According to Boltzmann equation in PET-MAD, on a structure that the potential relaxed and DFT didn't, triclinic Na₄MgAlAs₃ (P-1, triclinic) (temperature: 300) has a mean width of the phonons, as a share of their frequency, at 300 K by the Boltzmann equation in a learned potential of 8.36 %.
At the Boltzmann equation in PET-MAD, on a structure that the potential relaxed and DFT didn't level, monoclinic Cs₂LiBiO₃ (P2₁/m, monoclinic) (temperature: 300) shows a mean width of the phonons, as a share of their frequency, at 300 K by the Boltzmann equation in a learned potential of 10.40 %.
According to Boltzmann equation in PET-MAD, on a structure that the potential relaxed and DFT didn't, monoclinic CsInTe₂ (C2/c, monoclinic) (temperature: 300) has a mean width of the phonons, as a share of their frequency, at 300 K by the Boltzmann equation in a learned potential of 18.11 %.
At the Boltzmann equation in PET-MAD, on a structure that the potential relaxed and DFT didn't level, orthorhombic CsBa₂GaTe₄ (Pnma, orthorhombic) (temperature: 300) shows a mean width of the phonons, as a share of their frequency, at 300 K by the Boltzmann equation in a learned potential of 8.95 %.
At the Boltzmann equation in PET-MAD, on a structure that the potential relaxed and DFT didn't level, tetragonal Cs₃AgSn₂Te₆ (I4/mcm, tetragonal) (temperature: 300) shows a mean width of the phonons, as a share of their frequency, at 300 K by the Boltzmann equation in a learned potential of 12.90 %.
At the Boltzmann equation in PET-OMat, on a structure that the potential relaxed and DFT didn't level, orthorhombic AgNiVO₄ (Pnma, orthorhombic) (temperature: 300) shows a mean width of the phonons, as a share of their frequency, at 300 K by the Boltzmann equation in a learned potential of 14.35 %.
According to Boltzmann equation in PET-MAD, on a structure that the potential relaxed and DFT didn't, SnS (P213) (temperature: 300) has a mean width of the phonons, as a share of their frequency, at 300 K by the Boltzmann equation in a learned potential of 8.12 %.
At the Boltzmann equation in PET-MAD, on a structure that the potential relaxed and DFT didn't level, hexagonal magnesium polonide (MgPo) (P6₃/mmc, hexagonal) (temperature: 300) shows a mean width of the phonons, as a share of their frequency, at 300 K by the Boltzmann equation in a learned potential of 9.96 %.
At the Boltzmann equation in PET-MAD, on a structure that the potential relaxed and DFT didn't level, orthorhombic YReB₂ (Pnma, orthorhombic) (temperature: 300) shows a mean width of the phonons, as a share of their frequency, at 300 K by the Boltzmann equation in a learned potential of 0.75 %, a share of the lattice thermal conductivity that is tunnelling between modes at 300 K by the Boltzmann equation in a learned potential of 0.60 %, a share of the heat-carrying phonons' scattering that is by four-phonon collisions at 300 K by the Boltzmann equation in a learned potential of 3.7 % and a free path beyond which half of the heat is carried at 300 K by the Boltzmann equation in a learned potential of 99.5 nm.
At the Boltzmann equation in PET-MAD, on a structure that the potential relaxed and DFT didn't level, monoclinic K₄MgP₁₄ (P2/c, monoclinic) (temperature: 300) shows a mean width of the phonons, as a share of their frequency, at 300 K by the Boltzmann equation in a learned potential of 13.00 %.
According to Boltzmann equation in PET-MAD, on a structure that the potential relaxed and DFT didn't, tetragonal RbCuZnSe₂ (I-4m2, tetragonal) (temperature: 300) has a mean width of the phonons, as a share of their frequency, at 300 K by the Boltzmann equation in a learned potential of 14.90 %.
At the Boltzmann equation in PET-MAD, on a structure that the potential relaxed and DFT didn't level, KAgTe (P63/mmc) (temperature: 300) shows a mean width of the phonons, as a share of their frequency, at 300 K by the Boltzmann equation in a learned potential of 5.20 %.
At the Boltzmann equation in PET-MAD, on a structure that the potential relaxed and DFT didn't level, cubic Ra₆ThO₈ (Fm-3m, cubic) (temperature: 300) shows a mean width of the phonons, as a share of their frequency, at 300 K by the Boltzmann equation in a learned potential of 23.30 %.
At the Boltzmann equation in PET-OMat, on a structure that the potential relaxed and DFT didn't level, cubic NdCr₄O₁₂ (P2₁3, cubic) (temperature: 300) shows a mean width of the phonons, as a share of their frequency, at 300 K by the Boltzmann equation in a learned potential of 14.30 %.
According to Boltzmann equation in PET-MAD, on a structure that the potential relaxed and DFT didn't, Bi2Mo3O12 (C2/c) (temperature: 300) has a mean width of the phonons, as a share of their frequency, at 300 K by the Boltzmann equation in a learned potential of 9.86 %.
At the Boltzmann equation in PET-MAD, on a structure that the potential relaxed and DFT didn't level, cubic thallium arsenic selenide (Tl₃AsSe₃) (P2₁3, cubic) (temperature: 300) shows a mean width of the phonons, as a share of their frequency, at 300 K by the Boltzmann equation in a learned potential of 8.74 %.